amorphous InGaZnO$_4$ quenched at 270 K/ps, O atom (bonded to 1 Ga and 2 Zn; 3.53 Å from the defect) at an O vacancy holding one H (charge -1; as H on metal; the missing O was bonded to 1 In, 1 Ga and 2 Zn; nearest metals Ga at 1.9 Å, In at 2.2 Å, Zn at 2.2 Å, Zn at 2.7 Å and Zn at 3.6 Å); HSE06 on r²SCAN geometries (remark: such values missed their lab check; a learned potential made the glass; it may ionize in a larger cell; metals trap two of the electrons, and in HSE06 such forms are almost never as stable as charge +1); quadrupole coupling C_Q of ¹⁷O: 5.16 MHz